Pt₃PdGeSi₃ (space group Pm, no. 6) / DFT-PBEsol / ΔE_f -0.65 eV atom⁻¹